DFT-r2SCAN gives Cu substituting for Ge in GeS2 in I-42d (1 in 10) a substitutional energy of 3.06 eV.